Calculated properties

- La2Si2O7 in the amorphous state, reaction Si-O + HCl → Si-Cl + H-O of one molecule with one Si-O bond, at one 1.61 Å bond picked for a low transition state, with the attacked Si bonded to 4 O, and the leaving O to 1 Si and 2 La at angles of 99° and 109° to the bond, in the product: r²SCAN+rVV10 (remark: a learned potential made the glass; other bonds change too; the molecule falls apart with no barrier; the attacked bond doesn't fully break) distance of the departing oxygen atom from the attacked silicon atom 1.71 angstrom, distance between the attacked Si and the Cl of the molecule 2.35 angstrom, separation of the migrating hydrogen from the molecule-derived chlorine 2.51 angstrom, leaving O–transferred H separation 1.00 angstrom
- HfSiO4 in the amorphous state, reaction Si-O + HBr → Si-Br + H-O of one molecule with one Si-O bond, at one 1.62 Å bond picked as typical, with the attacked Si bonded to 4 O, and the leaving O to 2 Si at an angle of 138° to the bond, at the transition state: r²SCAN+rVV10 (remark: a learned potential made the glass) distance of the departing oxygen atom from the attacked silicon atom 1.82 angstrom, distance between the attacked Si and the Br of the molecule 2.68 angstrom, separation of the migrating hydrogen from the molecule-derived bromine 1.93 angstrom, leaving O–transferred H separation 1.04 angstrom
- non-crystalline SiOCN with 11 atom % H (represented by Si40O40N18C10H14), reaction Si-O + HCl → Si-Cl + H-O of one molecule with one Si-O bond, at one 1.63 Å bond picked for a low transition state and for a low product, with the attacked Si bonded to 4 O, and the leaving O to 2 Si at an angle of 144° to the bond, with the molecule beside it, before it reacts: r²SCAN+rVV10 (remark: the glass is a bond-switching model) distance of the departing oxygen atom from the attacked silicon atom 1.63 angstrom, distance between the attacked Si and the Cl of the molecule 4.32 angstrom, separation of the migrating hydrogen from the molecule-derived chlorine 1.30 angstrom, leaving O–transferred H separation 5.39 angstrom
- organosilicate glass (SiCOH) with 25% of the bridging O atoms replaced by CH2 (Si32C16O48H32 supercell), reaction Si-O + CH3OH → Si-OCH3 + H-O of one molecule with one Si-O bond, at one 1.63 Å bond picked for a low transition state, with the attacked Si bonded to 4 O, and the leaving O to 2 Si at an angle of 134° to the bond, in the product: r²SCAN+rVV10 (remark: the glass is a bond-switching model) distance of the departing oxygen atom from the attacked silicon atom 3.66 angstrom, distance between the attacked Si and the O of the molecule 1.63 angstrom, separation of the migrating hydrogen from the molecule-derived oxygen 1.57 angstrom, leaving O–transferred H separation 0.99 angstrom
- amorphous SiOₓ with x = 1.75 (modelled as Si40O70), reaction Si-O + H2 → Si-H + H-O of one molecule with one Si-O bond, at one 1.63 Å bond picked as typical, with the attacked Si bonded to 3 O and 1 Si, and the leaving O to 2 Si at an angle of 144° to the bond, in the product: r²SCAN+rVV10 (remark: the glass is a bond-switching model) distance of the departing oxygen atom from the attacked silicon atom 3.05 angstrom, Si(attacked)–H(attacking, from the molecule) distance 1.47 angstrom, distance between the attacking H of the molecule and the transferred H 2.31 angstrom, leaving O–transferred H separation 0.97 angstrom
- amorphous ZrSiO4, reaction Si-O + NH3 → Si-NH2 + H-O of one molecule with one Si-O bond, at one 1.64 Å bond picked as typical, with the attacked Si bonded to 4 O, and the leaving O to 1 Si and 2 Zr at angles of 113° and 132° to the bond, with the molecule beside it, before it reacts: r²SCAN+rVV10 (remark: a learned potential made the glass; other bonds change too) distance of the departing oxygen atom from the attacked silicon atom 1.64 angstrom, distance between the attacked Si and the N of the molecule 5.58 angstrom, separation of the migrating hydrogen from the molecule-derived nitrogen 1.02 angstrom, leaving O–transferred H separation 6.29 angstrom
- glassy SiO2 of low density, reaction Si-O + NH3 → Si-NH2 + H-O of one molecule with one Si-O bond, at one 1.63 Å bond picked as typical, with the attacked Si bonded to 4 O, and the leaving O to 2 Si at an angle of 127° to the bond, in the product: r²SCAN+rVV10 (remark: the glass is a bond-switching model) distance of the departing oxygen atom from the attacked silicon atom 3.73 angstrom, distance between the attacked Si and the N of the molecule 1.73 angstrom, separation of the migrating hydrogen from the molecule-derived nitrogen 1.57 angstrom, leaving O–transferred H separation 1.01 angstrom
- B- and P-doped silica glass with B:P:Si = 3:2:14 (simulated as Si28B6P4O75), reaction Si-O + HCl → Si-Cl + H-O of one molecule with one Si-O bond, at one 1.6 Å bond picked as typical, with the attacked Si bonded to 4 O, and the leaving O to 2 Si at an angle of 138° to the bond, at the transition state: r²SCAN+rVV10 (remark: the glass is a bond-switching model; the attacked bond doesn't fully break) distance of the departing oxygen atom from the attacked silicon atom 1.73 angstrom, distance between the attacked Si and the Cl of the molecule 2.56 angstrom, separation of the migrating hydrogen from the molecule-derived chlorine 1.78 angstrom, leaving O–transferred H separation 1.06 angstrom
- Si22C22O33H66 model of organosilicate glass (SiCOH) with a methyl-to-silicon ratio of 1, reaction Si-O + H2S → Si-SH + H-O of one molecule with one Si-O bond, at one 1.62 Å bond picked as typical, with the attacked Si bonded to 3 O and 1 C, and the leaving O to 2 Si at an angle of 148° to the bond, in the product: r²SCAN+rVV10 (remark: the glass is a bond-switching model) distance of the departing oxygen atom from the attacked silicon atom 3.10 angstrom, distance between the attacked Si and the S of the molecule 2.14 angstrom, separation of the migrating hydrogen from the molecule-derived sulfur 3.82 angstrom, leaving O–transferred H separation 0.97 angstrom